First-principles data

We ran optB88-vdW on Br3Cd3Sb (Pm-3m) and found that its B_0 is 42 GPa.
When SnHgS2 (P-3m1) is calculated with DFT (r2SCAN), the B_0 is 23 GPa.
We ran SevenNet-l3i5 (machine-learned potential) on H2STeY2 (P-3m1) and found that its B_0 is 86 GPa.
We ran DFT (r2SCAN) on Cu3FeTa4 (P4/mmm) (on the lattice of Zr4FeCu3) and found that its B_0 is 94 GPa.
When Co2Ga3Mn (P4/mmm) is calculated with DFT (PBEsol), the B_0 is 175 GPa.
When Na6NbPS8 (P-4m2) is calculated with SevenNet-l3i5 (machine-learned potential), the B_0 is 7 GPa.
When Al5NiRu4 (C2/m) (on the lattice of Ru4NiSi5) is calculated with DFT (PBEsol), the B_0 is 270 GPa.
We ran MACE-MPA-0 (machine-learned potential) on O3PbV (P21/m) (remark: doubtful: it relaxed to a cell whose proportions differ from the given one's by over 8%) and found that its B_0 is 37 GPa.
We ran DFT (r2SCAN) on PbW3 (Pm-3n) (on the lattice of W3Ge) and found that its B_0 is 409 GPa.
We ran DFT (r2SCAN) on AsB6P3Sb2 (P3m1) and found that its B_0 is 136 GPa.
When ordered Hg0.8Zn0.2Se0.4Te0.6 (R3m) is calculated with SevenNet-0 (machine-learned potential), the B_0 is 36 GPa.
When Li2MgSiTe4 (I-42m) is calculated with vdW-DF-cx, the B_0 is 30 GPa.
When InSbSe2 (C2/c) is calculated with MACE-MPA-0 (machine-learned potential), the B_0 is 46 GPa.
We ran PET-OMAD-S (machine-learned potential) on Ag7Cu (Pmmm) and found that its B_0 is 118 GPa.
When F6IrY (R-3) is calculated with DFT (r2SCAN) (remark: doubtful: it relaxed to a cell whose proportions differ from the given one's by over 8%), the B_0 is 21 GPa.
We ran MACE-MPA-0 (machine-learned potential) on AgTa2 (Fmmm) and found that its B_0 is 165 GPa.